Formula  Case  Method  Remark  log10 of the rate constant in s⁻¹ from the adsorbed state at 800 °C
H-passivated Si(110)  reaction SnCl4(g) + H* → SnCl3* + HCl(g) (exchange with a surface group; the two bonds swap partners) at a surface Si atom, slab model with a 1.25 nm² lateral cell  transition-state theory on rev-vdW-DF2//r2SCAN+rVV10  not checked against measurements  5.4